Simulation summary

According to OFR2, orthorhombic Co3 Fe3 Ga2 [Pmmm] has a net magnetic moment of 1.39 μB/atom.